{"formula": "palladium indium antimonide Pd₈In₂Sb", "sg": "P4/mmm", "case": "(001)-oriented surface", "xc": "DFT-r2SCAN", "work function [eV]": 4.89}
{"formula": "Sr₅Hg₂ intermetallic", "sg": "C2/c", "case": "(111)-oriented surface", "xc": "DFT-PBEsol", "work function [eV]": 2.52}
{"formula": "VWNi₆ intermetallic", "sg": "P4/mmm", "case": "(112)-oriented surface", "xc": "DFT-r2SCAN", "work function [eV]": 5.04}
{"formula": "Ti₂ZnIn intermetallic", "sg": "P4/mmm", "case": "(111)-oriented surface", "xc": "DFT-PBEsol", "work function [eV]": 4.37}
{"formula": "lanthanum sulfide La₄S₃", "sg": "Cmmm", "case": "(201)-oriented surface", "xc": "DFT-r2SCAN", "work function [eV]": 2.44}
{"formula": "Ga", "sg": "Fm-3m", "case": "(331) surface", "xc": "DFT-PBEsol", "work function [eV]": 4.14, "observed": "Ga (α-Ga, Cmce): work function 4.35 eV"}
{"formula": "CaZn₅ intermetallic", "sg": "P6/mmm", "case": "(30-31)-oriented surface", "xc": "DFT-r2SCAN", "work function [eV]": 3.71}
{"formula": "KSrN4", "sg": "I41/amd", "case": "(100) surface", "xc": "r²SCAN+rVV10", "work function [eV]": 1.60}
{"formula": "thiospinel CuZr₂S₄", "case": "(310)-oriented surface", "xc": "r²SCAN+rVV10", "work function [eV]": 4.74}
{"formula": "Co₄Ru₃ intermetallic", "sg": "I4/mmm", "case": "(105)-oriented surface", "xc": "DFT-r2SCAN", "work function [eV]": 4.84}
{"formula": "yttrium silver antimonide YAgSb", "sg": "F-43m", "case": "(110)-oriented surface", "xc": "r²SCAN+rVV10", "work function [eV]": 3.94}
{"formula": "orthorhombic NiGe", "case": "(210)-oriented surface, ISPIN = 1", "xc": "r²SCAN+rVV10", "work function [eV]": 5.03}